| Formula | Symmetry | Theory | Remark | Energy of mixing from BaIrO3 and SrIrO3 in the P63mc structure [meV/atom] |
|---|---|---|---|---|
| BaSrIr2O6 | P3m1 | MACE-MPA-0 (machine-learned potential) | doubtful: the cell and its end members may not have kept one structure | 5.360 |